Calculations on W₄Ir₅Ga (No. 123) with r²SCAN yield a reflectance (λ = 450 nm) of 56 %, a reflectance (λ = 550 nm) of 56 %, a reflectance (λ = 633 nm) of 57 % and a reflectance (λ = 650 nm) of 57 %.
Calculations on AuCu3-type ScGa₃ with r²SCAN yield a reflectance (λ = 450 nm) of 70 %, a reflectance (λ = 550 nm) of 70 %, a reflectance (λ = 633 nm) of 67 % and a reflectance (λ = 650 nm) of 67 %.
With r²SCAN, we obtain for La₂Mg₅Zn₁₂ (No. 166) a reflectance (λ = 450 nm) of 64 %, a reflectance (λ = 550 nm) of 71 %, a reflectance (λ = 633 nm) of 69 % and a reflectance (λ = 650 nm) of 68 %.
Calculations on Fe₃NiAl₄ (No. 123) with r²SCAN yield a reflectance (λ = 450 nm) of 47 %, a reflectance (λ = 550 nm) of 51 %, a reflectance (λ = 633 nm) of 56 % and a reflectance (λ = 650 nm) of 56 %.
With r²SCAN, we obtain for Sr2CaAu4Ga3 (P-4m2) a reflectance (λ = 450 nm) of 57 %, a reflectance (λ = 550 nm) of 60 %, a reflectance (λ = 633 nm) of 65 % and a reflectance (λ = 650 nm) of 66 %.
With r²SCAN, we obtain for YPt₃Si (No. 99) a reflectance (λ = 450 nm) of 52 %, a reflectance (λ = 550 nm) of 57 %, a reflectance (λ = 633 nm) of 62 % and a reflectance (λ = 650 nm) of 63 %.
Calculations on Ta₃Mo₄ (No. 166) with r²SCAN yield a reflectance (λ = 450 nm) of 56 %, a reflectance (λ = 550 nm) of 57 %, a reflectance (λ = 633 nm) of 60 % and a reflectance (λ = 650 nm) of 60 %.
With r²SCAN, we obtain for PdSn₄ (No. 68) a reflectance (λ = 450 nm) of 72 %, a reflectance (λ = 550 nm) of 72 %, a reflectance (λ = 633 nm) of 71 % and a reflectance (λ = 650 nm) of 70 %.
Calculations on Sc₅SiTe₅ (No. 12) with r²SCAN+rVV10 yield a reflectance (λ = 450 nm) of 40 %, a reflectance (λ = 550 nm) of 39 %, a reflectance (λ = 633 nm) of 38 % and a reflectance (λ = 650 nm) of 37 %.
Calculations on MgHfIr₂ (No. 225) with r²SCAN yield a reflectance (λ = 450 nm) of 44 %, a reflectance (λ = 550 nm) of 53 %, a reflectance (λ = 633 nm) of 67 % and a reflectance (λ = 650 nm) of 68 %.
With r²SCAN, we obtain for SrAg₂GaSn (No. 107) a reflectance (λ = 450 nm) of 49 %, a reflectance (λ = 550 nm) of 52 %, a reflectance (λ = 633 nm) of 56 % and a reflectance (λ = 650 nm) of 55 %.
Calculations on BaY₄Ag₅ (No. 123) with r²SCAN yield a reflectance (λ = 450 nm) of 39 %, a reflectance (λ = 550 nm) of 34 %, a reflectance (λ = 633 nm) of 41 % and a reflectance (λ = 650 nm) of 43 %.
With r²SCAN, we obtain for Sc₂ZrAu₂ (No. 127) a reflectance (λ = 450 nm) of 40 %, a reflectance (λ = 550 nm) of 58 %, a reflectance (λ = 633 nm) of 60 % and a reflectance (λ = 650 nm) of 60 %.
With r²SCAN, we obtain for ScIr₂Sn₂ (No. 59) a reflectance (λ = 450 nm) of 43 %, a reflectance (λ = 550 nm) of 46 %, a reflectance (λ = 633 nm) of 48 % and a reflectance (λ = 650 nm) of 48 %.
Calculations on Nb₅Cu₄Ge₄ (No. 87) with r²SCAN yield a reflectance (λ = 450 nm) of 47 %, a reflectance (λ = 550 nm) of 49 %, a reflectance (λ = 633 nm) of 51 % and a reflectance (λ = 650 nm) of 52 %.
Calculations on LaScZn₁₀ (No. 47) with r²SCAN yield a reflectance (λ = 450 nm) of 61 %, a reflectance (λ = 550 nm) of 56 %, a reflectance (λ = 633 nm) of 58 % and a reflectance (λ = 650 nm) of 58 %.
Calculations on Ag₅Au₆Sb (No. 71) with r²SCAN yield a reflectance (λ = 450 nm) of 57 %, a reflectance (λ = 550 nm) of 70 %, a reflectance (λ = 633 nm) of 75 % and a reflectance (λ = 650 nm) of 76 %.
Calculations on LaCoCuAl5 (Imm2) with r²SCAN yield a reflectance (λ = 450 nm) of 58 %, a reflectance (λ = 550 nm) of 57 %, a reflectance (λ = 633 nm) of 54 % and a reflectance (λ = 650 nm) of 53 %.
Calculations on CaCu₅Ga₇ (No. 44) with r²SCAN yield a reflectance (λ = 450 nm) of 68 %, a reflectance (λ = 550 nm) of 71 %, a reflectance (λ = 633 nm) of 70 % and a reflectance (λ = 650 nm) of 70 %.
Calculations on LaIr₂Al₁₀ (No. 63) with r²SCAN yield a reflectance (λ = 450 nm) of 59 %, a reflectance (λ = 550 nm) of 62 %, a reflectance (λ = 633 nm) of 59 % and a reflectance (λ = 650 nm) of 59 %.
Calculations on Zr₂Pd₂Sn (No. 127) with r²SCAN yield a reflectance (λ = 450 nm) of 55 %, a reflectance (λ = 550 nm) of 55 %, a reflectance (λ = 633 nm) of 57 % and a reflectance (λ = 650 nm) of 57 %.
With r²SCAN, we obtain for La₂IrPdSi₄ (No. 38) a reflectance (λ = 450 nm) of 43 %, a reflectance (λ = 550 nm) of 47 %, a reflectance (λ = 633 nm) of 50 % and a reflectance (λ = 650 nm) of 50 %.
With r²SCAN, we obtain for LaSc2Zr (R3m) a reflectance (λ = 450 nm) of 63 %, a reflectance (λ = 550 nm) of 62 %, a reflectance (λ = 633 nm) of 62 % and a reflectance (λ = 650 nm) of 62 %.
With r²SCAN, we obtain for Sc₆Pt₅Al (No. 10) a reflectance (λ = 450 nm) of 31 %, a reflectance (λ = 550 nm) of 43 %, a reflectance (λ = 633 nm) of 54 % and a reflectance (λ = 650 nm) of 56 %.
With r²SCAN, we obtain for HfZrZn6 (P-6m2) a reflectance (λ = 450 nm) of 49 %, a reflectance (λ = 550 nm) of 53 %, a reflectance (λ = 633 nm) of 53 % and a reflectance (λ = 650 nm) of 54 %.
Calculations on PdAsSe₃ (No. 11) with r²SCAN+rVV10 yield a reflectance (λ = 450 nm) of 56 %, a reflectance (λ = 550 nm) of 56 %, a reflectance (λ = 633 nm) of 55 % and a reflectance (λ = 650 nm) of 54 %.
With r²SCAN, we obtain for AgAuAl (No. 107) a reflectance (λ = 450 nm) of 64 %, a reflectance (λ = 550 nm) of 64 %, a reflectance (λ = 633 nm) of 69 % and a reflectance (λ = 650 nm) of 71 %.
With r²SCAN, we obtain for triclinic Mn₄Al₁₁ a reflectance (λ = 450 nm) of 52 %, a reflectance (λ = 550 nm) of 51 %, a reflectance (λ = 633 nm) of 53 % and a reflectance (λ = 650 nm) of 53 %.
Calculations on Mg₁₄ZnSn (No. 38) with r²SCAN yield a reflectance (λ = 450 nm) of 89 %, a reflectance (λ = 550 nm) of 88 %, a reflectance (λ = 633 nm) of 88 % and a reflectance (λ = 650 nm) of 88 %.
With r²SCAN+rVV10, we obtain for Ca2LaRu (Cmcm) a reflectance (λ = 450 nm) of 48 %, a reflectance (λ = 550 nm) of 54 %, a reflectance (λ = 633 nm) of 53 % and a reflectance (λ = 650 nm) of 54 %.
Calculations on Ag₂Au₃Al₂ (No. 12) with r²SCAN yield a reflectance (λ = 450 nm) of 69 %, a reflectance (λ = 550 nm) of 64 %, a reflectance (λ = 633 nm) of 62 % and a reflectance (λ = 650 nm) of 62 %.
Calculations on CaCoSi (No. 129) with r²SCAN+rVV10 yield a reflectance (λ = 450 nm) of 31 %, a reflectance (λ = 550 nm) of 41 %, a reflectance (λ = 633 nm) of 52 % and a reflectance (λ = 650 nm) of 54 %.